ωB97M-V/SMD//B3LYP-D4 with no outer waters gives the monocation [In(HO$_{2}$)$_{2}$(H$_{2}$O)$_{5}$]⁺ in water solution (capped octahedral, singlet, ligand bound by 2 O, protonated at O ×2; ligand, in any protonation state: peroxide) a lowest Wiberg bond order from In to the ligand's O of 0.48, a highest Wiberg bond order from In to the ligand's O of 0.49, a lowest Wiberg bond order from In to water of 0.20 and a highest Wiberg bond order from In to water of 0.27.